DFT results

With transition-state theory on r²SCAN+rVV10, we obtain for MoCl5 adsorbed on a full inhibitor layer of phenylphosphonic acid (bound by PhPO3H2 → PC6H6O3* + ½ H2; 2.0 per nm²), less one molecule per cell, on bare Mo(110) (1.54 nm² cell, gas at 10 Pa) (remark: not checked against measurements; with estimated vibrations) a common logarithm of the fraction of sites occupied by the intact molecule at equilibrium at 400 °C, disregarding reactions of 0.0. Calculations on the reaction Ru(EtCp)2 → Ru(EtCp)* + EtCp* (Ru(EtCp)2 = bis(ethylcyclopentadienyl)ruthenium) at a full inhibitor layer of (dimethylamino)trimethylsilane (bound by SiMe3(NMe2) → SiC5H14N* + ½ H2; 0.9 per nm²) on bare Pnma-NiSi(010) (b < a, c) (cell footprint 1.13 nm², gas pressure set to 10 Pa) with transition-state theory on rev-vdW-DF2//r²SCAN+rVV10 (remark: not checked against measurements; from a constrained structure, not a true saddle; the slab has a lower form; with estimated vibrations) yield a common logarithm of the net per-site reaction rate in s⁻¹ at 150 °C, competition from other reactions ignored of -13.0, a common logarithm of the net per-site reaction rate in s⁻¹ at 250 °C, competition from other reactions ignored of -10.8 and a common logarithm of the net per-site reaction rate in s⁻¹ at 350 °C, competition from other reactions ignored of -9.3. With transition-state theory on r²SCAN+rVV10, we obtain for the reaction HfCl4 → HfCl3* + Cl* at a full inhibitor layer of (dimethylamino)trimethylsilane (bound by SiMe3(NMe2) → SiC5H14N* + ½ H2; 2.0 per nm²), less one molecule per cell, on uncovered t-W2N(001), β-Mo2N prototype (cell footprint 1.46 nm², gas pressure set to 10 Pa) (remark: not checked against measurements; its electronic state is in doubt; the product can fall back, so it assumes a further step that takes 1 s; the slab has a lower form; with estimated vibrations) a common logarithm of the net per-site reaction rate in s⁻¹ at 150 °C, competition from other reactions ignored of -2.9, a common logarithm of the net per-site reaction rate in s⁻¹ at 250 °C, competition from other reactions ignored of -2.2 and a common logarithm of the net per-site reaction rate in s⁻¹ at 350 °C, competition from other reactions ignored of -1.7. Calculations on the reaction Ru(EtCp)(NC4H4) → C11H12NRu* + H* (by C-H scission; Ru(EtCp)(NC4H4) = (ethylcyclopentadienyl)(pyrrolyl)ruthenium) on a-MoO3 surface (4.1 OH nm⁻²) representing the native oxide of molybdenum (cell footprint 1.46 nm², gas pressure set to 10 Pa) with transition-state theory on optB88-vdW//r²SCAN+rVV10 (remark: r2SCAN+rVV10 missed its lab check on sticking probabilities; an upper limit; from a constrained structure, not a true saddle; its electronic state is in doubt; one patch of a glass that a learned potential made; with estimated vibrations) yield a log10 k_fwd (k_fwd in s⁻¹, adsorbed reactant) at 250 °C of -11.8. With r²SCAN+rVV10, we obtain for the reaction C8H20NSi* + H2O → SiMe2(nBu)(NMe2) + OH* at a full inhibitor layer of butyl(dimethylamino)dimethylsilane (bound by SiMe2(nBu)(NMe2) → SiC8H20N* + ½ H2; 1.3 per nm²) on bare Cu(111) (1.48 nm² cell) a zero-point correction to the activation energy measured from the separated reactants of -0.03 eV. With ωB97M-V//r²SCAN+rVV10, we obtain for the reaction Ru(tmm)(CO)3 → Ru(tmm)(CO)2* + CO (Ru(tmm)(CO)3 = tricarbonyl(trimethylenemethane)ruthenium) at a full inhibitor layer of aniline (bound by aniline → C6H6N* + H*; 2.7 per nm²), less one molecule per cell, on bare a-Al2O3 (1.11 nm² of surface per supercell) (remark: not checked against measurements; one patch of a glass that a learned potential made) a reaction energy from the separated reactants to the adsorbed products of 0.57 eV and a reaction energy from the separated reactants to the separated products of 0.34 eV. With rev-vdW-DF2//r²SCAN+rVV10, we obtain for the reaction Ru(acac)2(CO)2 → RuC12H14O6* (in which the surface's Si-N bond parts; Ru(acac)2(CO)2 = bis(acetylacetonato)dicarbonylruthenium) on a-Si3N4 with 4.3 NH2/nm² and 4.3 NH/nm² (2.33 nm² of surface per supercell) (remark: not checked against measurements; its edge-sharing tetrahedra may be unusually reactive; one patch of a glass that a learned potential made; the slab has a lower form) a reaction energy from the separated reactants to the adsorbed products of -0.65 eV. With transition-state theory on HSE06-D3(BJ)//r²SCAN+rVV10, we obtain for the reaction O-H* + Ru(PhEt)(Et-chd) → O-Ru(PhEt)(Et-chd·H)* (Ru(PhEt)(Et-chd) = (1-ethyl-1,4-cyclohexadiene)(ethylbenzene)ruthenium) at a full inhibitor layer of trimethoxy(propyl)silane (bound by Si(nPr)(OMe)3 + H* → SiC5H13O2* + CH4O; 2.8 per nm²) on a-SiO2 with a surface OH coverage of 4.1 per nm² (cell footprint 1.45 nm², gas pressure set to 10 Pa) (remark: not checked against measurements; a structure isn't fully relaxed; from a constrained structure, not a true saddle; one patch of a glass that a learned potential made; the slab has a lower form; with estimated vibrations) a log10 k_fwd (k_fwd in s⁻¹, adsorbed reactant) at 250 °C of -48.8.